Computed values

the study of doping limits (r2SCAN, against HSE06's band edges) predicts that Ba4Lu6O13 in Iba2 has a p-type pinning level E$_{pin}$ − E$_{VBM}$ of 0.39 eV and a lesser of the p-type doping limit above E$_{V}$ and the n-type doping limit below E$_{C}$ of 0.39 eV. r2SCAN gives S at an interstitial site (S$_{\mathrm{i}}$) in CuPd$_{3}$Ca$_{4}$ in Pmm2 a change in total cell magnetisation on addition of one sulfur atom of 0.00 Bohr magnetons. r2SCAN+rVV10 gives HgBaSe$_{2}$ (010) in Pmc2$_{1}$ a specific surface energy of 0.55 J m⁻². r2SCAN predicts that PdCuSe$_{4}$ in P2/c has a total magnetic moment per atom of 0.00 μB per atom. r2SCAN predicts that PaFeBa$_{4}$O$_{8}$ in Cmmm has an E$_{form}$ of -3.00 eV per atom. r2SCAN predicts that BeLa$_{2}$BaO$_{5}$ in P2$_{1}$/c has a ρ$_{calc}$ of 6.60 g/cc, a decomposition energy (negative if stable) of -36 meV per atom and a cohesive energy E$_{c}$ of 6.48 eV per atom. HSE06 predicts that yavapaiite-type BaZrP$_{2}$O$_{8}$ has a calculated bandgap of 6.16 eV. r2SCAN+rVV10 gives PbLa$_{4}$Sb$_{2}$ (112) in I-42d a specific surface energy of 1.01 J m⁻². r2SCAN predicts that Zn$_{4}$Sr$_{3}$Ge$_{4}$ in Immm has a ρ$_{calc}$ of 5.50 g/cc, a decomposition energy (negative if stable) of 7 meV per atom, a cohesive energy E$_{c}$ of 2.96 eV per atom and a total DOS at the Fermi energy of 0.26 per eV per atom. r2SCAN gives Sn$_{16}$Cd$_{8}$Be$_{8}$SbP$_{31}$ (10-1) in P1 a specific surface energy of 0.80 J m⁻². r2SCAN gives GaFe$_{3}$N in R-3m an E$_{form}$ of -0.09 eV per atom. r2SCAN+rVV10 gives Bi$_{5}$Au$_{3}$Na$_{2}$ in Cmc2$_{1}$ a bulk modulus B of 55 GPa. py-sc-fermi, on r2SCAN's energies with HSE06's band edges predicts that rock-salt SrO in Fm-3m has a log10 of the free electron concentration in cm⁻³ at 300 K of 19.5, a distance of the Fermi level below the conduction band edge (E$_{c}$ − E$_{F}$) at 300 K of -0.01 eV and a base-10 logarithm of the donor concentration in solid solution (atoms/cm³) of 19.5. r2SCAN predicts that CdMg$_{11}$La in C2/m has a ρ$_{calc}$ of 2.79 g/cc, a decomposition energy (negative if stable) of -5 meV per atom, a cohesive energy E$_{c}$ of 1.94 eV per atom and a total DOS at the Fermi energy of 0.34 per eV per atom. r2SCAN gives beta-SiB$_{3}$ (010) (remark: may be polar) a specific surface energy of 2.13 J m⁻². r2SCAN predicts that TiLi$_{4}$S$_{4}$ in I-42m has an E$_{form}$ of -1.51 eV per atom. r2SCAN gives Zn$_{4}$Ag$_{7}$Mg (120) in P-1 an electron work function of 4.48 eV. r2SCAN+rVV10, against HSE06's band edges gives substitutional Co on the Sb site (Co$_{\mathrm{Sb}}$) in ordered Sb$_{2}$Se$_{2.625}$S$_{0.375}$ in P-1 an E$_{C}$ − E$_{D}$ of 1.34 eV, an acceptor energy level E$_{A}$ measured from the top of the valence band of 0.50 eV and a depth of the defect's deepest level from the nearer band edge of 0.50 eV. r2SCAN gives Ta$_{4}$CN in C2/m a 300 K resistivity of 8-nm-wide square nanowires calculated with the r²SCAN functional of 24.4 uOhm cm. r2SCAN predicts that ordered Ti$_{5}$Ge$_{1.5}$Si$_{1.5}$ in P-62m has a shear modulus of 96 GPa and an elastic modulus of 235 GPa. r2SCAN predicts that CaZr(BO3)2 in R-3 has a ρ$_{calc}$ of 3.64 g/cc, a decomposition energy (negative if stable) of 9 meV per atom and a cohesive energy E$_{c}$ of 6.89 eV per atom. r2SCAN predicts that RuVP$_{2}$ in P2$_{1}$/m has an E$_{form}$ of -0.72 eV per atom. r2SCAN predicts that Pd$_{3}$SmTe$_{4}$ in Pm-3n has a ρ$_{calc}$ of 7.68 g/cc, a decomposition energy (negative if stable) of 115 meV per atom and a total DOS at the Fermi energy of 0.35 per eV per atom. r2SCAN gives ZnLa$_{2}$BaO$_{5}$ in I4/mcm a bulk modulus B of 118 GPa.